Calculated properties

- the gas-phase dissociative ionization e⁻ + SiMe(NH2)2 → Si(NH2)2 + CH3⁺ + 2 e⁻: PBE0-D3(BJ)//ωB97X-D3(BJ) (remark: not checked against measurements) thermochemical onset at 0 K 11.75 eV
- gas-phase ion-pair formation e⁻ + HfCpCl3 → HfCl3⁺ + Cp⁻ + e⁻: ωB97M-V//ωB97X-D3(BJ) (remark: not checked against measurements) thermochemical onset at 0 K 10.55 eV
- gas-phase dissociative ionization e⁻ + Al(C5Me5)Me2 → AlMe2⁺ + C5Me5 + 2 e⁻: B2GP-PLYP-D3(BJ)//ωB97X-D3(BJ) (remark: not checked against measurements) thermochemical onset at 0 K 9.39 eV
- gas-phase ion-pair formation e⁻ + GeH(OMe)2 → Ge(OMe)2⁺ (rearranged) + H⁻ + e⁻: CCSD(T)//ωB97X-D3(BJ) (remark: not checked against measurements) thermochemical onset at 0 K 9.36 eV
- gas-phase dissociative ionization e⁻ + W(vinyl)Cl5 → WCl5⁺ + C2H3 + 2 e⁻: r2SCAN-D4//ωB97X-D3(BJ) (remark: not checked against measurements) thermochemical onset at 0 K 9.80 eV
- the gas-phase ion-pair formation e⁻ + HfCl2(OMe)2 → HfCl2(OMe)⁺ + OCH3⁻ + e⁻: r2SCAN-D4//ωB97X-D3(BJ) (remark: not checked against measurements) thermochemical onset at 0 K 10.79 eV
- the gas-phase dissociative ionization e⁻ + MoHCl3 → MoCl3⁺ + H + 2 e⁻: CCSD(T)//ωB97X-D3(BJ) (remark: not checked against measurements) thermochemical onset at 0 K 11.38 eV
- the gas-phase dissociative electron attachment e⁻ + InMe2(vinyl) → InMe(vinyl) + CH3⁻: CCSD(T)//ωB97X-D3(BJ) (remark: not checked against measurements) thermochemical onset at 0 K 2.69 eV